Simulation summary

With r²SCAN+rVV10//rev-vdW-DF2, we obtain for Rh(hfac)(CO)2 adsorbed on Rh(211) precovered with 1.1 hfac per nm² (1.78 nm² cell, hfac: hexafluoroacetylacetonate) (remark: the same calculation in rev-vdW-DF2 missed its lab check on clean surfaces; the slab's lower magnetic state isn't used) an adsorption energy (negative if bound) of -4.33 eV.